First-principles data

C12H13ClN2O4 (space group P-1, triclinic); r2SCAN+rVV10; Bader partial charge averaged over C sites: 0.28 e; Bader partial charge averaged over H sites: 0.38 e; Bader partial charge averaged over O sites: -1.23 e; Bader partial charge averaged over N sites: -1.33 e; Bader partial charge averaged over Cl sites: -0.76 e
ScPuO4 (space group R-3m, rhombohedral); r2SCAN+U; Bader partial charge averaged over Sc sites: 2.15 e; Bader partial charge averaged over Pu sites: 2.62 e; Bader partial charge averaged over O sites: -1.19 e
Sr3AsP (space group C2/c, monoclinic); r2SCAN+rVV10; Bader partial charge averaged over Sr sites: 1.39 e; Bader partial charge averaged over As sites: -2.06 e; Bader partial charge averaged over P sites: -2.10 e
Sr3Pt4Ga7 (space group C2/m, monoclinic); r²SCAN; Bader partial charge averaged over Sr sites: 1.37 e; Bader partial charge averaged over Pt sites: -1.38 e; Bader partial charge averaged over Ga sites: 0.20 e